First-principles data

formula  symmetry  method  remark  magnetic moment [Bohr magnetons per atom]
Th₃WN₆  R3̄m  r2SCAN  -  0.00
cubic double perovskite Ba₂ScTaO₆  -  r2SCAN  -  0.00
Na₃TbCl₆  P3̄1c  r2SCAN  4f moments left out  0.00
MoRhP  Pnma  r2SCAN  -  0.00
Li2ZnHfO4  P2/c  r2SCAN  -  0.00
Cs2K2Pt2B  I4/mmm  r2SCAN+rVV10  -  0.00
Y₂Ir₂Al  C2/c  r2SCAN  -  0.00
Rh₃In₅Sn₂  Fmmm  r2SCAN  -  0.00
Pb₂ZnF₆  Cmce  r2SCAN  -  0.00
Ba₃Pd₈  R3m  r2SCAN  -  0.00
C40 TaSi₂  P6₂22  PBE  -  0.00
BaCaSiS₄  Pnma  r2SCAN  -  0.00
CsPtSi  P4/nmm  PBE  -  0.00
Hf₅AlGe₃  P6₃/mcm  r2SCAN  -  0.00
HfNF  Fmmm  r2SCAN  -  0.00
ThAl4  Imma  BEEF-vdW  -  0.00